{"compound": "Pca2₁ HfO2 with 3.12% Sr on cation sites, compensated by vacancies on 1.56% of O sites", "system": "(001)-oriented film at +1% biaxial strain, single Hf31SrO63 special quasirandom structure", "method": "r2SCAN+rVV10", "effective CN of Sr": 6.3, "average bond length of Sr [angstrom]": 2.445, "effective CN of Hf": 6.6, "average bond length of Hf [angstrom]": 2.135, "effective CN of O": 3.3, "average bond length of O [angstrom]": 2.136}